Computed values

## La2NiPtO6 (P21/c)
r2SCAN+U shifted to the HSE06 gap results
direct-transition absorption onset at α = 1 × 10⁴ cm⁻¹: 3.65 eV
theoretical energy difference ΔE (absorption onset minus band gap): 0.17 eV
direct-transition absorption onset at α = 10 × 10⁴ cm⁻¹: 3.99 eV
α_direct at λ = 589 nm: 0.00 per μm
ideal solar cell efficiency for a 0.5 μm thick absorber with direct absorption only: 0.7 %